At the r2SCAN+rVV10 level, a 2D form of MnSeTe (two layers, parallel, Se over Se) shows a lattice constant a of 3.694 Å, a mean distance to the nearest neighbour of 2.564 Å, a height between the outermost atoms of 8.863 Å and a spacing of the two layers' centres of 5.909 Å.